{"formula": "SiO2 film on the Si(001) substrate in model 2", "case": "Si atom (bonded to 1 O at 1.61 Å, 1 H at 1.67 Å and 2 Si at 2.36 to 2.46 Å; bonded to the added H; 0.1 Å into the Si from the interface) at interstitial H (charge +1; 0.2 Å into the Si from the interface) in a stack", "xc": "HSE06 ΔSCF", "remark": "atoms' shifts narrowly missed their lab check; one small model of the interface; includes a wider rearrangement of the stack; atoms move off their sites; the frozen core made Si's shifts 12% too large in test molecules", "core-level Si 2p binding-energy shift (relative to the same atom without the defect) [eV]": 1.35}